DFT results

Q: What does r2SCAN+rVV10 give for a neutral Se atom on Ge's site in chlorine-terminated Ge(110) surface (1.36 nm² surface cell) (remark: includes a rearrangement of the surface; includes the strain of a crowded layer)?
A: The average Se–host bond length for Se in the third atomic layer is 2.59 Å.